| Crystal | System | Functional | Remark | Result |
|---|---|---|---|---|
| Ge-substituted BP (F-43m, P-site dopant fraction 3.12%, dopant concentration 1.3×10²¹ cm⁻³) | periodic array of neutral dopants, at the undoped r2SCAN lattice, site symmetry -43m | r2SCAN | not checked against measurements | mean NN distance d_NN of Ge 2.049 Å; Ge off-center displacement 0.00 Å; mean nearest-neighbour distance at the substitution site in the pristine host 1.964 Å |
| Zn₂SnO₄ (P₄₁₂₂) doped to 3.1×10²¹ cm⁻³ with Ge on the Zn sublattice (12.5% of sites) | periodic array of neutral dopants, site beside 4 O, at the undoped r2SCAN lattice, site symmetry 2 | r2SCAN | not checked against measurements; another form is close in energy, and other methods may prefer it | mean NN distance d_NN of Ge 2.091 Å; smallest first-neighbour distance around germanium 1.987 Å; maximum nearest-neighbour distance of Ge 2.196 Å; Ge off-center displacement 0.03 Å; mean nearest-neighbour distance at the substitution site in the pristine host 1.994 Å; ⟨Δa/a⟩ expected on full cell relaxation 0.860 % |